Simulation summary

Within r2SCAN, HfNi7 (P-6m2, #187) is found to have a magnetic moment per atom of 0.27 μ_B/atom.

Within PBEsol, LiMnAs (P4/nmm, #129) ((100) plane strained biaxially by -0.5%) is found to have a magnetic moment per atom of 0.00 μ_B/atom.